First-principles data

Task: estimate the PBEsol+D3 result for O1 S3 Zn4 (Cm, monoclinic) (+2.4% biaxial strain in (010), no Poisson relaxation).
Answer: hole eff. mass (directional harmonic avg.) 0.379 m₀, ΔE vs. the undeformed cell 12.16 meV per atom and average in-plane stress (tensile positive) 4.527 GPa

Q: What does PET-OMat-S (machine-learned potential) give for Co2 Fe4 Ni1 Pt1 (C2/m, monoclinic)?
A: The volume per atom is 12.0 A^3/atom.